Relaxed structures from a DFT study of Fe on Ag's site at the 1/2⟨110⟩ edge dislocation in Ag (Fm-3m)

They can include metastable forms and reference structures, such as a clean host or a free molecule. Learned potentials proposed many of the starting structures, and made any amorphous part.

The defect in the dipole's cell (Ag743Fe, net moment 3 μB), relaxed in PBEsol with the first 502 atoms held:
744
Lattice="44.7243 0 0 0.0742 28.0606 2.4825 0 0 9.93" pbc="T T T"
Ag 2.851 1.278 0.74
Ag 5.831 1.37 0.713
Ag 8.823 1.406 0.7
Ag 11.834 1.407 0.698
Ag 14.84 1.382 0.706
Ag 21.371 8.113 0.733
Ag 38.652 0.923 0.821
Ag 41.619 1.02 0.801
Ag 44.594 1.149 0.772
Ag 2.205 8.219 0.763
Ag 18.615 8.267 0.823
Ag 4.942 8.344 0.886
Ag 15.89 8.344 0.969
Ag 7.666 8.354 1.034
Ag 10.408 8.318 1.119
Ag 13.159 8.323 1.093
Ag 7.291 3.689 1.427
Ag 10.323 3.689 1.405
Ag 13.361 3.683 1.412
Ag 16.388 3.652 1.448
Ag 1.283 3.509 1.516
Ag 19.396 3.549 1.497
Ag 4.277 3.631 1.471
Ag 28.517 10.221 1.529
Ag 31.339 10.193 1.513
Ag 34.165 10.188 1.512
Ag 36.99 10.206 1.524
Ag 39.812 10.262 1.542
Ag 34.188 3.17 1.587
Ag 37.128 3.201 1.586
Ag 40.073 3.27 1.574
Ag 43.03 3.377 1.551
Ag 25.702 10.288 1.553
Ag 22.903 10.407 1.585
Ag 42.62 10.367 1.566
Ag 0.684 10.513 1.605
Ag 20.121 10.562 1.635
Ag 39.712 17.345 1.584
Ag 3.462 10.659 1.667
Ag 6.243 10.733 1.748
Ag 17.342 10.686 1.708
Ag 42.49 17.479 1.653
Ag 0.55 17.631 1.697
Ag 3.353 17.748 1.724
Ag 6.171 17.817 1.743
Ag 14.646 17.824 1.748
Ag 9.02 10.729 1.817
Ag 11.79 10.718 1.832
Ag 14.562 10.723 1.789
Ag 8.997 17.844 1.758
Ag 11.822 17.844 1.761
Ag 8.808 5.973 2.09
Ag 11.844 5.965 2.076
Ag 14.892 5.957 2.115
Ag 17.975 5.896 2.209
Ag 5.738 5.956 2.161
Ag 41.464 5.625 2.344
Ag 23.972 5.651 2.331
Ag 44.409 5.737 2.311
Ag 21.005 5.773 2.288
Ag 2.676 5.865 2.253
Ag 38.246 19.675 2.345
Ag 29.819 5.511 2.363
Ag 32.726 5.492 2.366
Ag 35.631 5.503 2.367
Ag 38.542 5.545 2.361
Ag 26.904 5.562 2.354
Ag 35.565 12.558 2.35
Ag 38.371 12.588 2.378
Ag 41.173 12.672 2.41
Ag 43.964 12.809 2.443
Ag 7.437 27.154 2.445
Ag 10.408 27.176 2.444
Ag 13.383 27.163 2.445
Ag 2.026 12.96 2.481
Ag 18.78 12.996 2.5
Ag 4.818 13.067 2.527
Ag 40.976 19.775 2.482
Ag 40.269 26.726 2.541
Ag 43.249 26.849 2.509
Ag 1.503 26.981 2.479
Ag 4.472 27.089 2.455
Ag 7.614 13.105 2.576
Ag 10.404 13.104 2.605
Ag 13.193 13.098 2.594
Ag 15.985 13.076 2.55
Ag 43.745 19.926 2.555
Ag 1.839 20.052 2.575
Ag 4.688 20.14 2.578
Ag 7.549 20.188 2.581
Ag 10.413 20.203 2.584
Ag 13.275 20.193 2.583
Ag 37.287 26.649 2.564
Ag 1.36 1.215 3.238
Ag 4.34 1.331 3.207
Ag 7.325 1.394 3.187
Ag 10.328 1.41 3.181
Ag 13.339 1.399 3.183
Ag 16.335 1.353 3.197
Ag 31.307 7.837 3.17
Ag 34.17 7.833 3.171
Ag 25.595 7.933 3.179
Ag 28.447 7.867 3.174
Ag 37.033 7.854 3.174
Ag 39.893 7.911 3.177
Ag 22.768 8.042 3.195
Ag 42.737 8.008 3.181
Ag 0.821 8.142 3.21
Ag 36.953 14.933 3.188
Ag 39.749 14.986 3.238
Ag 37.169 0.891 3.308
Ag 40.134 0.966 3.295
Ag 43.105 1.082 3.269
Ag 19.987 8.192 3.252
Ag 3.578 8.291 3.299
Ag 42.539 15.107 3.282
Ag 0.601 15.26 3.319
Ag 17.251 8.322 3.375
Ag 6.304 8.363 3.445
Ag 3.395 15.386 3.351
Ag 6.198 15.457 3.383
Ag 9.004 15.478 3.409
Ag 11.808 15.476 3.415
Ag 14.612 15.46 3.395
Ag 0.195 22.325 3.434
Ag 3.134 22.431 3.405
Ag 6.052 22.502 3.391
Ag 8.961 22.537 3.387
Ag 11.866 22.54 3.388
Ag 14.774 22.515 3.392
Ag 14.527 8.338 3.522
Ag 41.941 22.197 3.485
Ag 9.034 8.334 3.572
Ag 11.785 8.315 3.603
Ag 38.895 22.092 3.571
Ag 5.781 3.67 3.93
Ag 8.806 3.692 3.894
Ag 11.843 3.686 3.887
Ag 14.876 3.675 3.91
Ag 41.549 3.32 4.047
Ag 44.516 3.442 4.017
Ag 2.778 3.575 3.977
Ag 17.894 3.609 3.955
Ag 27.108 10.249 4.022
Ag 29.928 10.204 4.002
Ag 32.752 10.188 3.993
Ag 35.578 10.193 3.999
Ag 38.402 10.228 4.015
Ag 24.3 10.341 4.05
Ag 41.218 10.309 4.035
Ag 38.321 17.31 4.025
Ag 35.658 3.181 4.069
Ag 38.599 3.23 4.064
Ag 44.016 10.436 4.065
Ag 21.511 10.482 4.09
Ag 2.073 10.59 4.115
Ag 41.101 17.405 4.104
Ag 18.733 10.634 4.151
Ag 4.852 10.708 4.189
Ag 15.952 10.715 4.233
Ag 43.88 17.557 4.16
Ag 1.949 17.695 4.195
Ag 4.76 17.789 4.216
Ag 7.584 17.835 4.234
Ag 10.41 17.846 4.244
Ag 13.234 17.837 4.239
Ag 43.327 24.556 4.23
Ag 1.575 24.684 4.197
Ag 4.529 24.784 4.176
Ag 7.472 24.844 4.168
Ag 10.412 24.866 4.168
Ag 13.353 24.854 4.169
Ag 7.633 10.738 4.27
Ag 10.406 10.721 4.314
Ag 13.175 10.72 4.3
Ag 40.337 24.427 4.273
Ag 16.433 5.937 4.64
Ag 7.278 5.972 4.6
Ag 10.327 5.968 4.559
Ag 13.363 5.963 4.571
Ag 19.499 5.839 4.736
Ag 4.199 5.92 4.693
Ag 28.363 5.532 4.842
Ag 31.273 5.498 4.847
Ag 34.178 5.494 4.849
Ag 37.086 5.52 4.848
Ag 25.441 5.602 4.827
Ag 40.001 5.581 4.837
Ag 22.495 5.708 4.795
Ag 42.932 5.678 4.812
Ag 1.173 5.801 4.769
Ag 34.163 12.555 4.823
Ag 36.968 12.568 4.845
Ag 39.773 12.623 4.877
Ag 42.57 12.736 4.909
Ag 0.633 12.886 4.944
Ag 39.609 19.711 4.902
Ag 2.988 27.04 4.948
Ag 5.954 27.127 4.931
Ag 14.869 27.143 4.93
Ag 8.922 27.17 4.926
Ag 11.896 27.174 4.927
Ag 3.421 13.022 4.986
Ag 17.383 13.045 5.007
Ag 6.216 13.094 5.035
Ag 42.354 19.851 5.01
Ag 38.779 26.68 5.037
Ag 41.759 26.784 5.008
Ag 44.739 26.916 4.976
Ag 9.01 13.107 5.078
Ag 11.798 13.101 5.087
Ag 14.588 13.092 5.058
Ag 0.425 19.994 5.052
Ag 3.261 20.101 5.06
Ag 6.118 20.168 5.062
Ag 8.981 20.199 5.065
Ag 11.844 20.201 5.067
Ag 14.705 20.178 5.064
Ag 35.556 14.927 5.65
Ag 44.594 1.149 5.736
Ag 2.851 1.278 5.705
Ag 5.831 1.37 5.678
Ag 8.823 1.406 5.665
Ag 11.834 1.407 5.663
Ag 14.84 1.382 5.671
Ag 29.877 7.848 5.654
Ag 32.739 7.832 5.652
Ag 35.602 7.84 5.655
Ag 27.019 7.895 5.659
Ag 38.464 7.878 5.658
Ag 24.177 7.982 5.667
Ag 41.318 7.954 5.66
Ag 21.371 8.113 5.698
Ag 44.147 8.07 5.673
Ag 2.206 8.219 5.728
Ag 38.352 14.95 5.695
Ag 41.145 15.039 5.744
Ag 38.651 0.923 5.786
Ag 41.619 1.02 5.766
Ag 18.615 8.267 5.788
Ag 43.932 15.184 5.784
Ag 1.997 15.329 5.818
Ag 4.796 15.429 5.849
Ag 4.942 8.344 5.851
Ag 15.89 8.344 5.934
Ag 16.013 15.44 5.86
Ag 7.601 15.472 5.88
Ag 10.407 15.479 5.898
Ag 13.21 15.471 5.89
Ag 43.437 22.262 5.939
Ag 1.668 22.382 5.9
Ag 4.594 22.471 5.879
Ag 7.507 22.523 5.871
Ag 10.414 22.542 5.87
Ag 13.32 22.531 5.872
Ag 7.666 8.354 5.999
Ag 40.428 22.137 6.005
Ag 10.408 8.318 6.084
Ag 13.159 8.323 6.058
Ag 4.277 3.631 6.436
Ag 7.291 3.689 6.392
Ag 10.324 3.689 6.37
Ag 13.361 3.683 6.378
Ag 16.388 3.652 6.413
Ag 40.073 3.27 6.54
Ag 43.03 3.377 6.516
Ag 1.283 3.509 6.481
Ag 19.396 3.549 6.462
Ag 28.517 10.221 6.494
Ag 31.34 10.193 6.478
Ag 34.165 10.188 6.477
Ag 36.99 10.206 6.489
Ag 25.702 10.289 6.518
Ag 39.812 10.262 6.507
Ag 42.62 10.367 6.531
Ag 39.712 17.345 6.549
Ag 34.188 3.17 6.552
Ag 37.128 3.201 6.55
Ag 22.903 10.407 6.55
Ag 0.684 10.512 6.57
Ag 20.121 10.562 6.6
Ag 3.462 10.659 6.632
Ag 42.49 17.479 6.618
Ag 8.942 24.859 6.65
Ag 6.243 10.733 6.713
Ag 17.343 10.687 6.673
Ag 0.55 17.631 6.662
Ag 3.353 17.748 6.689
Ag 6.171 17.817 6.708
Ag 8.997 17.844 6.723
Ag 11.822 17.844 6.725
Ag 14.646 17.824 6.713
Ag 41.834 24.489 6.733
Ag 0.092 24.622 6.695
Ag 3.054 24.738 6.667
Ag 6.001 24.819 6.653
Ag 14.825 24.834 6.654
Ag 11.883 24.864 6.651
Ag 9.02 10.73 6.781
Ag 11.79 10.718 6.797
Ag 14.563 10.723 6.754
Ag 38.835 24.379 6.779
Ag 11.843 5.965 7.041
Ag 5.738 5.956 7.126
Ag 8.807 5.973 7.055
Ag 14.893 5.957 7.08
Ag 2.676 5.865 7.218
Ag 17.974 5.896 7.174
Ag 29.819 5.511 7.328
Ag 32.726 5.492 7.331
Ag 35.631 5.503 7.332
Ag 38.542 5.546 7.326
Ag 26.904 5.562 7.319
Ag 41.464 5.625 7.309
Ag 23.972 5.651 7.296
Ag 44.409 5.737 7.276
Ag 21.005 5.773 7.252
Ag 35.565 12.558 7.314
Ag 38.371 12.589 7.343
Ag 38.246 19.675 7.31
Ag 41.173 12.673 7.375
Ag 43.964 12.809 7.408
Ag 2.026 12.96 7.446
Ag 40.976 19.775 7.447
Ag 1.503 26.981 7.444
Ag 4.472 27.089 7.42
Ag 7.437 27.154 7.41
Ag 10.408 27.176 7.409
Ag 13.383 27.163 7.411
Ag 18.78 12.996 7.465
Ag 4.818 13.067 7.492
Ag 7.614 13.105 7.541
Ag 15.985 13.076 7.515
Ag 43.745 19.926 7.52
Ag 1.839 20.052 7.54
Ag 4.688 20.14 7.543
Ag 7.549 20.188 7.546
Ag 10.413 20.203 7.549
Ag 13.275 20.193 7.548
Ag 37.287 26.649 7.529
Ag 40.269 26.726 7.506
Ag 43.249 26.849 7.474
Ag 10.404 13.104 7.57
Ag 13.192 13.098 7.559
Ag 10.327 1.41 8.146
Ag 13.339 1.398 8.148
Ag 31.307 7.837 8.135
Ag 34.17 7.833 8.136
Ag 25.595 7.933 8.144
Ag 28.447 7.867 8.139
Ag 37.033 7.854 8.139
Ag 39.893 7.911 8.141
Ag 42.737 8.008 8.146
Ag 43.105 1.082 8.234
Ag 1.36 1.215 8.203
Ag 4.34 1.331 8.172
Ag 7.325 1.394 8.152
Ag 16.335 1.353 8.162
Ag 22.768 8.043 8.16
Ag 0.821 8.142 8.175
Ag 19.987 8.192 8.217
Ag 36.954 14.932 8.153
Ag 39.749 14.986 8.203
Ag 42.539 15.107 8.247
Ag 37.169 0.891 8.273
Ag 40.134 0.966 8.26
Ag 3.578 8.291 8.264
Ag 17.251 8.322 8.34
Ag 0.601 15.26 8.284
Ag 3.395 15.386 8.316
Ag 6.198 15.457 8.348
Ag 6.304 8.363 8.41
Ag 9.004 15.478 8.374
Ag 11.808 15.476 8.38
Ag 14.612 15.46 8.36
Ag 41.941 22.198 8.45
Ag 0.196 22.325 8.399
Ag 3.134 22.43 8.37
Ag 6.052 22.502 8.356
Ag 8.961 22.537 8.352
Ag 11.866 22.54 8.353
Ag 14.774 22.515 8.357
Ag 9.034 8.333 8.537
Ag 14.527 8.338 8.487
Ag 38.895 22.092 8.536
Ag 11.785 8.315 8.568
Ag 2.778 3.575 8.942
Ag 17.894 3.609 8.92
Ag 5.782 3.67 8.895
Ag 8.805 3.692 8.86
Ag 11.843 3.686 8.852
Ag 14.877 3.675 8.874
Ag 35.658 3.181 9.034
Ag 38.599 3.23 9.029
Ag 41.55 3.319 9.012
Ag 44.516 3.442 8.982
Ag 27.108 10.249 8.987
Ag 29.928 10.204 8.967
Ag 32.752 10.188 8.958
Ag 35.578 10.193 8.964
Ag 38.402 10.228 8.98
Ag 24.3 10.341 9.015
Ag 41.218 10.309 9
Ag 44.016 10.436 9.03
Ag 38.321 17.309 8.989
Ag 21.51 10.483 9.055
Ag 2.073 10.59 9.08
Ag 18.732 10.634 9.116
Ag 41.101 17.405 9.068
Ag 43.88 17.557 9.124
Ag 4.529 24.783 9.141
Ag 7.472 24.844 9.133
Ag 10.413 24.866 9.133
Ag 13.353 24.854 9.134
Ag 4.852 10.708 9.154
Ag 7.633 10.737 9.235
Ag 15.952 10.715 9.198
Ag 1.949 17.695 9.159
Ag 4.761 17.789 9.18
Ag 7.584 17.835 9.198
Ag 10.41 17.847 9.208
Ag 13.234 17.837 9.203
Ag 40.337 24.427 9.238
Ag 43.327 24.556 9.195
Ag 1.575 24.684 9.162
Ag 10.405 10.721 9.279
Ag 13.175 10.721 9.265
Ag 10.328 5.968 9.524
Ag 13.363 5.963 9.535
Ag 16.434 5.937 9.606
Ag 7.278 5.973 9.566
Ag 1.173 5.801 9.734
Ag 19.5 5.839 9.701
Ag 4.199 5.92 9.658
Ag 28.363 5.532 9.807
Ag 31.273 5.498 9.812
Ag 34.178 5.494 9.814
Ag 37.086 5.52 9.813
Ag 25.441 5.602 9.792
Ag 40.001 5.581 9.802
Ag 22.495 5.708 9.76
Ag 42.932 5.678 9.777
Ag 34.163 12.555 9.788
Ag 36.968 12.568 9.81
Ag 39.773 12.623 9.842
Ag 42.57 12.736 9.874
Ag 0.633 12.886 9.909
Ag 39.609 19.711 9.866
Ag 44.739 26.916 9.94
Ag 2.988 27.04 9.912
Ag 5.954 27.127 9.895
Ag 14.869 27.143 9.894
Ag 8.921 27.17 9.89
Ag 11.896 27.174 9.892
Ag 3.421 13.022 9.951
Ag 17.383 13.045 9.972
Ag 6.216 13.094 10
Ag 9.01 13.106 10.043
Ag 14.588 13.092 10.023
Ag 42.354 19.851 9.974
Ag 0.425 19.994 10.016
Ag 3.261 20.101 10.024
Ag 6.118 20.168 10.026
Ag 8.981 20.199 10.029
Ag 11.844 20.201 10.031
Ag 14.705 20.178 10.028
Ag 38.779 26.68 10.001
Ag 41.759 26.784 9.972
Ag 11.798 13.101 10.052
Ag 29.877 7.848 10.619
Ag 32.739 7.832 10.617
Ag 35.602 7.84 10.62
Ag 27.019 7.895 10.624
Ag 38.464 7.878 10.623
Ag 24.177 7.982 10.632
Ag 41.318 7.954 10.625
Ag 44.147 8.07 10.638
Ag 35.557 14.928 10.613
Ag 38.352 14.95 10.66
Ag 41.145 15.039 10.708
Ag 43.932 15.184 10.748
Ag 1.997 15.329 10.782
Ag 4.796 15.429 10.813
Ag 16.014 15.439 10.824
Ag 7.601 15.472 10.844
Ag 4.595 22.471 10.843
Ag 7.507 22.523 10.835
Ag 10.414 22.542 10.834
Ag 13.32 22.531 10.836
Ag 10.406 15.479 10.862
Ag 13.21 15.471 10.854
Ag 43.437 22.262 10.903
Ag 1.668 22.382 10.864
Ag 40.428 22.137 10.969
Ag 3.054 24.739 11.631
Ag 6.002 24.819 11.617
Ag 14.825 24.834 11.618
Ag 8.943 24.859 11.614
Ag 11.883 24.864 11.615
Ag 38.835 24.379 11.743
Ag 41.834 24.489 11.697
Ag 0.092 24.622 11.659
Ag 17.828 1.309 0.728
Ag 26.766 0.942 0.818
Ag 29.734 0.875 0.828
Ag 32.711 0.856 0.828
Ag 35.684 0.869 0.827
Ag 23.795 1.05 0.795
Ag 20.812 1.187 0.762
Ag 22.385 3.412 1.539
Ag 28.304 3.213 1.583
Ag 31.246 3.172 1.586
Ag 25.353 3.293 1.568
Ag 25.839 17.391 1.591
Ag 23.06 17.52 1.655
Ag 20.272 17.664 1.698
Ag 17.466 17.769 1.726
Ag 32.775 19.719 2.15
Ag 30.031 19.694 2.216
Ag 35.521 19.693 2.202
Ag 32.761 12.555 2.338
Ag 27.154 12.615 2.386
Ag 29.956 12.57 2.354
Ag 24.358 12.711 2.422
Ag 27.302 19.765 2.378
Ag 21.569 12.855 2.459
Ag 24.578 19.814 2.486
Ag 25.288 26.75 2.538
Ag 22.305 26.884 2.504
Ag 19.326 27.014 2.47
Ag 16.355 27.111 2.451
Ag 21.808 19.961 2.553
Ag 18.987 20.08 2.574
Ag 16.136 20.155 2.58
Ag 31.272 26.628 2.575
Ag 34.284 26.622 2.57
Ag 28.269 26.66 2.563
Ag 19.321 1.251 3.227
Ag 31.375 14.93 3.155
Ag 34.162 14.928 3.153
Ag 25.789 15.024 3.244
Ag 28.58 14.954 3.193
Ag 28.251 0.902 3.307
Ag 31.219 0.858 3.308
Ag 34.197 0.856 3.309
Ag 25.282 0.99 3.291
Ag 22.304 1.118 3.261
Ag 23.002 15.152 3.289
Ag 20.213 15.298 3.326
Ag 17.416 15.407 3.36
Ag 20.635 22.357 3.431
Ag 17.694 22.454 3.403
Fe 26.592 22.131 3.531
Ag 23.635 22.231 3.483
Ag 29.679 22.063 3.64
Ag 32.762 22.067 3.677
Ag 35.812 22.061 3.654
Ag 32.774 17.313 3.921
Ag 35.544 17.301 3.949
Ag 23.872 3.349 4.037
Ag 20.892 3.481 4.003
Ag 30.005 17.302 3.955
Ag 27.223 17.35 4.029
Ag 26.83 3.249 4.058
Ag 29.776 3.188 4.067
Ag 32.717 3.165 4.069
Ag 24.451 17.455 4.11
Ag 21.669 17.596 4.161
Ag 18.871 17.723 4.196
Ag 16.058 17.802 4.22
Ag 22.231 24.587 4.225
Ag 19.255 24.714 4.192
Ag 16.299 24.804 4.174
Ag 28.178 24.329 4.295
Ag 31.239 24.337 4.342
Ag 34.29 24.34 4.344
Ag 25.237 24.432 4.261
Ag 37.326 24.35 4.317
Ag 34.154 19.712 4.644
Ag 31.406 19.71 4.651
Ag 31.36 12.559 4.825
Ag 28.682 19.673 4.769
Ag 36.887 19.675 4.75
Ag 28.555 12.585 4.851
Ag 25.754 12.655 4.886
Ag 22.962 12.779 4.922
Ag 25.968 19.805 4.89
Ag 17.841 27.068 4.942
Ag 20.175 12.93 4.961
Ag 23.205 19.887 5.01
Ag 20.405 20.026 5.049
Ag 29.756 26.626 5.046
Ag 26.779 26.698 5.034
Ag 23.802 26.811 5.002
Ag 20.817 26.951 4.968
Ag 17.565 20.123 5.06
Ag 32.773 26.618 5.053
Ag 35.787 26.629 5.051
Ag 32.768 14.931 5.632
Ag 20.813 1.186 5.726
Ag 17.828 1.309 5.693
Ag 29.979 14.933 5.654
Ag 27.184 14.978 5.7
Ag 24.394 15.081 5.749
Ag 26.768 0.947 5.783
Ag 29.738 0.881 5.793
Ag 32.707 0.853 5.79
Ag 35.682 0.868 5.791
Ag 23.793 1.054 5.761
Ag 21.607 15.225 5.79
Ag 18.815 15.36 5.825
Ag 22.118 22.296 5.932
Ag 19.161 22.41 5.898
Ag 16.233 22.488 5.878
Ag 28.109 22.077 6.034
Ag 25.132 22.186 5.971
Ag 31.233 22.063 6.146
Ag 37.351 22.067 6.102
Ag 34.285 22.064 6.156
Ag 31.388 17.312 6.414
Ag 34.158 17.31 6.41
Ag 28.305 3.215 6.548
Ag 25.353 3.295 6.533
Ag 22.384 3.414 6.505
Ag 28.616 17.307 6.473
Ag 36.931 17.296 6.466
Ag 25.836 17.39 6.547
Ag 31.248 3.175 6.551
Ag 23.06 17.521 6.62
Ag 20.272 17.665 6.663
Ag 17.466 17.769 6.691
Ag 23.722 24.523 6.727
Ag 20.738 24.655 6.689
Ag 17.774 24.764 6.663
Ag 29.709 24.335 6.804
Ag 32.762 24.339 6.827
Ag 35.81 24.342 6.816
Ag 26.714 24.413 6.788
Ag 32.777 19.719 7.115
Ag 30.035 19.694 7.185
Ag 35.522 19.693 7.168
Ag 29.957 12.568 7.319
Ag 32.761 12.557 7.304
Ag 27.313 19.697 7.321
Ag 27.154 12.613 7.35
Ag 24.357 12.71 7.386
Ag 21.569 12.854 7.424
Ag 24.585 19.823 7.442
Ag 19.327 27.014 7.436
Ag 16.355 27.111 7.416
Ag 21.81 19.962 7.517
Ag 18.987 20.079 7.539
Ag 16.136 20.155 7.544
Ag 31.262 26.62 7.531
Ag 34.28 26.619 7.535
Ag 28.274 26.666 7.532
Ag 25.287 26.758 7.507
Ag 22.307 26.884 7.466
Ag 31.373 14.935 8.122
Ag 34.162 14.929 8.118
Ag 22.303 1.119 8.227
Ag 19.32 1.252 8.191
Ag 28.582 14.948 8.16
Ag 25.789 15.019 8.207
Ag 28.251 0.905 8.272
Ag 31.224 0.864 8.276
Ag 34.197 0.857 8.273
Ag 25.281 0.992 8.256
Ag 23.001 15.149 8.253
Ag 20.213 15.298 8.29
Ag 17.416 15.407 8.325
Ag 23.617 22.234 8.448
Ag 20.635 22.357 8.396
Ag 17.694 22.454 8.369
Ag 26.646 22.117 8.528
Ag 29.699 22.071 8.603
Ag 32.76 22.067 8.641
Ag 35.812 22.061 8.619
Ag 30 17.313 8.924
Ag 32.772 17.316 8.887
Ag 35.543 17.301 8.914
Ag 26.83 3.249 9.025
Ag 29.776 3.188 9.033
Ag 32.718 3.168 9.034
Ag 23.872 3.349 9.003
Ag 20.892 3.482 8.968
Ag 27.225 17.337 8.994
Ag 24.448 17.446 9.069
Ag 21.667 17.595 9.126
Ag 16.298 24.804 9.14
Ag 18.871 17.723 9.16
Ag 16.057 17.801 9.185
Ag 25.216 24.456 9.244
Ag 22.227 24.589 9.189
Ag 19.253 24.714 9.157
Ag 31.241 24.342 9.303
Ag 34.289 24.34 9.308
Ag 28.219 24.371 9.291
Ag 37.326 24.35 9.282
Ag 31.399 19.715 9.618
Ag 34.15 19.713 9.609
Ag 28.663 19.7 9.737
Ag 36.886 19.674 9.715
Ag 28.555 12.585 9.817
Ag 31.359 12.561 9.791
Ag 25.755 12.654 9.852
Ag 22.963 12.778 9.887
Ag 20.175 12.93 9.926
Ag 25.945 19.741 9.875
Ag 20.815 26.951 9.933
Ag 17.839 27.068 9.907
Ag 23.2 19.888 9.971
Ag 20.402 20.025 10.014
Ag 17.563 20.122 10.025
Ag 29.77 26.643 10.019
Ag 32.773 26.619 10.017
Ag 35.787 26.629 10.015
Ag 26.778 26.702 10.003
Ag 23.795 26.818 9.969
Ag 29.977 14.94 10.62
Ag 32.768 14.932 10.597
Ag 27.185 14.981 10.666
Ag 24.395 15.081 10.714
Ag 21.608 15.225 10.755
Ag 18.816 15.36 10.79
Ag 16.233 22.489 10.843
Ag 22.119 22.295 10.903
Ag 19.161 22.41 10.862
Ag 25.151 22.166 10.996
Ag 28.16 22.1 11.088
Ag 31.239 22.067 11.119
Ag 34.285 22.065 11.12
Ag 37.35 22.067 11.066
Ag 28.608 17.328 11.441
Ag 31.386 17.313 11.379
Ag 34.157 17.31 11.375
Ag 36.931 17.297 11.43
Ag 17.775 24.764 11.629
Ag 23.715 24.521 11.693
Ag 20.739 24.655 11.654
Ag 32.767 24.343 11.794
Ag 35.81 24.342 11.781
Ag 26.711 24.389 11.763
Ag 29.739 24.355 11.782
